First-principles data

With DFT-r2SCAN, we obtain for Sn3Ge (space group P-4m2) an interband ε2 (0.5 eV) of 5.0, an interband ε2 (0.75 eV) of 7.7, an interband ε2 (1 eV) of 12, an interband ε2 (1.25 eV) of 18, an interband ε2 (1.5 eV) of 16 and an interband ε2 (2 eV) of 14. Calculations on Rb2WBr2Cl4 (space group I4/mmm) with r2SCAN+U+rVV10 yield a field gradient Vzz (Rb) of 1.75 ×10²¹ V/m², a field gradient's asymmetry (Rb) of 0.00, a quadrupole coupling size (Rb) of 5.63 MHz, a highest NQR line (Rb) of 2.82 MHz, a field gradient Vzz (W) of -21.3 ×10²¹ V/m² and a field gradient's asymmetry (W) of 0.00. With r2SCAN+rVV10, we obtain for Cs2AgLuCl6 (space group Fm-3m) a distance to the next valence band of 0.00 eV. With DFT-r2SCAN, we obtain for LaRh2GaSi (space group P4/nmm) a states at the Fermi level of 0.68 per eV per atom. Calculations on Cs2AgScF6 (space group Fm-3m) with DFT-r2SCAN yield a mean electron effective mass of 0.64 m_e. With DFT-r2SCAN, we obtain for La2Pt2O5 (space group P4_2/m) a bulk modulus of 149 GPa. With DFT-r2SCAN, we obtain for Ag3AuSe3 (space group P-1) a formation energy of 0.0 eV/atom. With DFT-HSE06, we obtain for NaCuGa2Se4 (space group I-4) a calculated least direct gap of 1.80 eV and a calculated band gap with spin-orbit coupling of 1.78 eV. With DFT-HSE06, we obtain for SrMoO3 (space group P-1) a sizes of the largest moments within atomic spheres (Mo) of 0.97 μB. Calculations on MnTa6C3S6 (space group C2/m) with DFT-r2SCAN yield an elastic constant (C46) of -5.9 GPa. Calculations on Mn2As (space group Pm) with DFT-r2SCAN yield a log moment slope with log volume of 0.73 and a hydrostatic bulk modulus of 74.8 GPa. With r2SCAN+U, we obtain for BaSrFe4O8 (space group Imm2) a distance to the next valence band of its spin of 0.01 eV. With r2SCAN+rVV10 shifted to the HSE06 gap, we obtain for Tl4AtBr3 (space group Cmmm) a calculated onset above band gap of 0.22 eV, an onset of direct absorption at 10 per μm of 3.42 eV, a direct absorption at 589 nm of 0.00 per μm and an efficiency of an ideal solar cell 0.5 μm thick by direct absorption of 10.5 %. With DFT-HSE06, we obtain for YAg2ScSe4 (space group P2/m) a calculated least direct gap of 2.21 eV and a calculated band gap with spin-orbit coupling of 2.01 eV. Calculations on CuPdF4 (space group P2_1/c) with r2SCAN+U yield a mean Bader charge (Cu) of 1.42 e, a mean Bader charge (Pd) of 1.21 e and a mean Bader charge (F) of -0.66 e. With r2SCAN+rVV10 shifted to the HSE06 gap, we obtain for C10H6F4O4 (space group P2_1/c) a refractive index at 589 nm (along b) of 1.67, a refractive index at 589 nm (at 11° from c) of 1.70 and a refractive index at 589 nm (at 28° from a) of 1.82.